Computed values

| Formula | Symmetry | Functional | Remark | Result |
|---|---|---|---|---|
| KZnP | P6$_{3}$/mmc | r2SCAN+rVV10 | without LO-TO splitting | maximum zone-center phonon frequency (no LO-TO splitting) 329 cm^-1 |
| YbZn2P2 | P-3m1 | r²SCAN | - | mass density 6.59 g/cm^3; formation energy with respect to competing phases -80 meV atom⁻¹; cohesive energy of the solid 3.21 eV per atom |